First-principles data

Formula & Case & Functional & Remark & La-N distance at the transition state (a bond that the reaction forms) [Å] & H-O distance at the transition state (a bond that the reaction forms, shorter of two) [Å] & H-O distance at the transition state (a bond that the reaction forms, longer of two) [Å] & N-H distance at the transition state (a bond that the reaction breaks) [Å] & O-H distance at the transition state (a bond that the reaction breaks) [Å] & La-O distance at the transition state (a bond that the reaction breaks, shorter of two) [Å] \\
\hline
hexagonal La2O3(0001) hydroxylated to 10.0 OH/nm² & reaction OH* + NH3 → NH2* + H2O (surface group's replacement), 1.20 nm² cell & r2SCAN+rVV10 & the saddle covers only a later part of the step & 2.49 & 0.96 & 1.14 & 3.36 & 1.30 & 2.64 \\